Simulation summary

r2SCAN predicts that a sheet of CdCl2 (two layers, turned 180°, Cl over Cl) has a theoretical smallest direct gap of 4.497 eV.
PBEsol+D3(BJ) gives a 2D sheet of ordered In0.5Ga0.5S (180°-twisted bilayer, S-on-S stacking) a theoretical smallest direct gap of 1.537 eV.